DFT results

According to ωB97M-V//ωB97X-D3(BJ), the reactant adduct of the vapor-phase abstraction step ReF6 + SiCl3 → ReF5 + SiCl3F (spin multiplicity 3) (remark: not checked against measurements; strong spin-orbit coupling is left out) has an enthalpy at 298 K relative to the separated reactants of -4.6 kJ/mol.
According to PW6B95-D3(BJ)//ωB97X-D3(BJ), the pre-reaction complex of the gas-phase insertion BBr3 + SiHCl → BBr2SiHBrCl (singlet state) (remark: not checked against measurements) has an enthalpy at 298 K relative to the separated reactants of -91.7 kJ/mol.
At the PW6B95-D3(BJ)//ωB97X-D3(BJ) level, an intermediate of the gas-phase ligand exchange Rh(hfac)(CO)2 + AlH(CH3)2 → RhH(CO)2 + Al(hfac)(CH3)2 (singlet, with both the old and the new bonds; hfac: hexafluoroacetylacetonate) (remark: not checked against measurements) shows an enthalpy at 298 K relative to the separated reactants of -135.8 kJ/mol.
At the r2SCAN-D4//ωB97X-D3(BJ) level, the reactant complex of the gas-phase protolysis Co(tmeda)Cl2 + HN(CH3)2 → Co(N(CH3)2)(tmeda)Cl + HCl (quartet; tmeda: tetramethylethylenediamine) (remark: not checked against measurements) shows an enthalpy at 298 K relative to the separated reactants of -56.3 kJ/mol.
According to PBE0-D3(BJ)//ωB97X-D3(BJ), the reactant-side complex (gas-phase protolysis, GeCl(OH)3 + H2O → Ge(OH)4 + HCl) (singlet state) (remark: not checked against measurements) has an enthalpy at 298 K relative to the separated reactants of -33.2 kJ/mol.
According to r2SCAN-D4//ωB97X-D3(BJ), the reactant-side complex (gas-phase protolysis, TaH2F3 + H2 → TaH3F2 + HF) (singlet state) (remark: not checked against measurements) has an enthalpy at 298 K relative to the separated reactants of -28.6 kJ/mol.
At the PW6B95-D3(BJ)//ωB97X-D3(BJ) level, an intermediate in the gas-phase exchange of ligands between WO2Cl2 and In(CH3)3 to give WO2(CH3)Cl and In(CH3)2Cl (singlet spin state, its reacting bonds limited to the old tungsten–chlorine and the new tungsten–carbon) (remark: not checked against measurements) shows an enthalpy at 298 K relative to the separated reactants of -38.5 kJ/mol.
At the r2SCAN-D4//ωB97X-D3(BJ) level, the reactant complex of the gas-phase abstraction Ti(CH3)Cl3 + H → Ti(CH2)Cl3 + H2 (doublet) (remark: not checked against measurements) shows an enthalpy at 298 K relative to the separated reactants of -1.5 kJ/mol.
At the PW6B95-D3(BJ)//ωB97X-D3(BJ) level, the reactant-side complex (gas-phase protolysis, Pt(OH)F5 + H2O → Pt(OH)2F4 + HF) (spin multiplicity 3) (remark: not checked against measurements; strong spin-orbit coupling is left out) shows an enthalpy at 298 K relative to the separated reactants of -47.8 kJ/mol.
At the PBE0-D3(BJ)//ωB97X-D3(BJ) level, the reactant complex of the gas-phase protolysis Ru(Me-amd)2(CO)2 + CH3OH → Ru(Me-amd)(CH3O)(CO)2 + HMe-amd (singlet; HMe-amd: N,N'-dimethylacetamidine, Me-amd: N,N'-dimethylacetamidinate) (remark: not checked against measurements) shows an enthalpy at 298 K relative to the separated reactants of -27.5 kJ/mol.
According to r2SCAN-D4//ωB97X-D3(BJ), the reactant complex of the gas-phase abstraction Rh(MeCp)(chd) + CH3 → Rh(cyclo[C(CH2)CHCHCHCH])(chd) + CH4 (doublet; chd: 1,3-cyclohexadiene) (remark: not checked against measurements) has an enthalpy at 298 K relative to the separated reactants of -1.6 kJ/mol.
According to ωB97M-V//ωB97X-D3(BJ), the entrance-channel complex of the protolysis Al(CH3)2Cl(g) + CH3C(O)OH(g) → Al(CH3C(O)O)(CH3)Cl(g) + CH4(g) (singlet state) (remark: not checked against measurements) has an enthalpy at 298 K relative to the separated reactants of -121.6 kJ/mol.
At the PW6B95-D3(BJ)//ωB97X-D3(BJ) level, the product-complex minimum on the gas-phase potential energy surface for the protolysis Si(OCH3)2(OH)2 + H2O → Si(OCH3)(OH)3 + CH3OH (singlet state) (remark: not checked against measurements) shows an enthalpy at 298 K relative to the separated reactants of -28.5 kJ/mol.
According to ωB97M-V//ωB97X-D3(BJ), the reactant complex of the gas-phase protolysis Pt(CH3)F(CO)2 + HF → PtF2(CO)2 + CH4 (singlet) (remark: not checked against measurements) has an enthalpy at 298 K relative to the separated reactants of -50.4 kJ/mol.
At the PBE0-D3(BJ)//ωB97X-D3(BJ) level, the product-complex minimum on the gas-phase potential energy surface for the protolysis InHCl2 + H2 → InH2Cl + HCl (singlet state) (remark: not checked against measurements) shows an enthalpy at 298 K relative to the separated reactants of 63.4 kJ/mol.
At the r2SCAN-D4//ωB97X-D3(BJ) level, the reactant adduct of the vapor-phase abstraction step TiBr4 + GeH3 → TiBr3 + GeH3Br (2S+1 = 2) (remark: not checked against measurements) shows an enthalpy at 298 K relative to the separated reactants of -2.5 kJ/mol.
At the ωB97M-V//ωB97X-D3(BJ) level, the reactant complex of the gas-phase ligand exchange NiH(tmeda)Cl + AlH3 → NiH2(tmeda) + AlH2Cl (triplet; tmeda: tetramethylethylenediamine) (remark: not checked against measurements; a ground state's spin is unsure) shows an enthalpy at 298 K relative to the separated reactants of -149.3 kJ/mol.
According to ωB97M-V//ωB97X-D3(BJ), the reactant complex of the gas-phase protolysis W(NH2)3Br2 + NH3 → W(NH2)4Br + HBr (doublet) (remark: not checked against measurements; strong spin-orbit coupling is left out) has an enthalpy at 298 K relative to the separated reactants of -61.2 kJ/mol.
At the PBE0-D3(BJ)//ωB97X-D3(BJ) level, an intermediate of the gas-phase ligand exchange Mo((CH3)3CN)2(N(CH3)2)2 + BH3 → MoH((CH3)3CN)2(N(CH3)2) + BH2N(CH3)2 (spin singlet, original and newly formed bonds coexisting) (remark: not checked against measurements) shows an enthalpy at 298 K relative to the separated reactants of -175.8 kJ/mol.
At the r2SCAN-D4//ωB97X-D3(BJ) level, the product complex of the gas-phase protolysis Pt(CH3)3Cp + HCl → Pt(CH3)3Cl + CpH (singlet state) (remark: not checked against measurements) shows an enthalpy at 298 K relative to the separated reactants of -38.6 kJ/mol.
At the r2SCAN-D4//ωB97X-D3(BJ) level, the reactant complex of the gas-phase ligand exchange CuI + BCl3 → CuCl + BCl2I (singlet) (remark: not checked against measurements) shows an enthalpy at 298 K relative to the separated reactants of -83.7 kJ/mol.
According to PBE0-D3(BJ)//ωB97X-D3(BJ), the reactant complex of the gas-phase ligand exchange HfH3Cl + AlH3 → HfH4 + AlH2Cl (singlet) (remark: not checked against measurements) has an enthalpy at 298 K relative to the separated reactants of -191.1 kJ/mol.
At the r2SCAN-D4//ωB97X-D3(BJ) level, the reactant complex of the gas-phase reaction HfCl4 + Si(OH)3(Si(OH)3) → Hf(Si(OH)3)Cl3 + SiCl(OH)3 (singlet; second reactant: a molecular model of an oxygen vacancy, which is an Si-Si bond; surface modeled: silica) (remark: not checked against measurements) shows an enthalpy at 298 K relative to the separated reactants of -125.2 kJ/mol.
According to ωB97M-V//ωB97X-D3(BJ), the reactant complex of the gas-phase protolysis MoH2(EtCp)2 + HCOOH → MoH(EtCp)2(HCOO) + H2 (singlet state) (remark: not checked against measurements) has an enthalpy at 298 K relative to the separated reactants of -40.1 kJ/mol.